DFT results

When In2GaAlAs3P in Cm, No. 8 (+1% biaxial strain in the (001) plane) is calculated with DD-RSH-CAM, the calculated band gap is 1.3 eV.

When Nb4SnC2P in P-6m2 is calculated with hybrid DFT (HSE06), the calculated band gap is 0.0 eV.

We ran hybrid DFT (HSE06) on Ba3OS2 in P-3m1 (+2.4% uniaxial strain along [1-100], other dimensions held) and found that its calculated smallest direct gap is 3.251 eV, its energy relative to the unstrained cell is 3.364 meV/atom and its uniaxial stress, positive in tension is 1.517 GPa.

When HfZrAl in P6_3/mmc, No. 194 is calculated with PET-OMat-S (machine-learned potential), the shear modulus (Hill average) is 61.69 GPa, the Young's modulus (Hill average) is 153.6 GPa, the elastic constant C11 is 193.7 GPa, the elastic constant C12 is 90.33 GPa, the elastic constant C13 is 35.08 GPa and the elastic constant C33 is 200.1 GPa.